Calculated properties

Formula	Symmetry	System	Functional	Formation energy [eV]
Cu2InAlO4	Pmma	neutral O vacancy (next to 2 Al, 1 Cu and 1 In), 32-atom host supercell, chemical potentials taken from the elemental phases	SevenNet-l3i5 (machine-learned potential)	3.86